Calculated properties

crystal	symmetry	case	theory	near-Fermi-level density of states (DOS, window half-width ≈ 0.4 eV) [states/eV per atom]
Hf2CSn MAX phase	P6_3/mmc, no. 194	neutral O interstitial defect (O_i), 32 atoms per supercell	r²SCAN	0.331